First-principles data

tetragonal Th2SbN2 [I4/mmm, tetragonal] by r2SCAN meta-GGA -> density of states N(E) averaged over approximately EF ± 0.2 eV 0.183 states/eV per atom
orthorhombic Ru2SrPbO6 [Imm2, orthorhombic] by revPBE -> volume 13 Å3/atom
rhombohedral ordered ZnSn0.5Ge0.5O3 [R3, rhombohedral], at 4 GPa by rigid-ion Morse (force field) -> volume 10 Å3/atom
NiAs-type molybdenum mononitride, +1.5% uniaxial deformation along [0001] by GGA-PBEsol -> cell length a 2.815 Å, unit-cell parameter c 5.725 Å, crystal density 9.293 g/cm3, mean nearest-neighbor separation 2.166 Å, shortest N–neighbor distance in the first coordination shell 2.166 Å, longest center-to-vertex distance in the N coordination polyhedron 2.166 Å; vs experimental value: unstrained MoN (hexagonal): density = 9.18 g/cm³ (theoretical density)
cubic perovskite lanthanum aluminum oxide, biaxially strained by -2.25% in the (001) plane by GGA-PBEsol -> E_strained − E_unstrained 15.05 meV/atom, mean in-plane stress σ∥ (positive = tensile) -10.13 GPa
sinoite (disilicon dinitride oxide), biaxially strained by -1.2% in the (010) plane by GGA-PBEsol -> me* 0.46 m₀
GaAl2BN4 [Pm] by AM05 -> direction-averaged hole mass mh (harmonic mean) 0.593 m₀
trigonal NbSnS2Se2 [P3m1, trigonal] by PBE+D3(BJ) -> ΔEf -0.6 eV atom⁻¹
rhombohedral PtCdBr6 [R-3m, rhombohedral] by PET-MAD-S 1.6+D3(BJ) (machine-learned potential) -> lowest optical-branch frequency at the BZ center (negative for an imaginary mode) -33.24 cm-1
rhombohedral Cr2ScCuSe6 [R3, rhombohedral] by HSE06 hybrid DFT -> net magnetic moment μ 0.5 μ_B/atom
tetragonal NbTi3 [I4/mmm, tetragonal] by rev-vdW-DF2 -> volume 17 Å3/atom
VWMoSi6 [Fmm2] by PBE+SOC -> calculated band-gap energy 0.0 eV